Computed values

Q: What does PET-MAD-S 1.6 (machine-learned potential) give for Ir7Ge2Si2 [P3m1]?
A: The E_f is -0.15 eV atom⁻¹.

Q: What does r2SCAN give for Ga₃Al₂P₃As₂ [R3m, #160]?
A: The E_f is -0.57 eV atom⁻¹.

Q: What does vdW-DF3-opt2 give for LaRhP [I41md]?
A: The E_f is -1.28 eV atom⁻¹.

Task: estimate the r2SCAN-L result for Pd₅AuC₂ [C2, #5] (remark: doubtful: it includes the strain energy of another functional's geometry).
Answer: E_f 0.26 eV atom⁻¹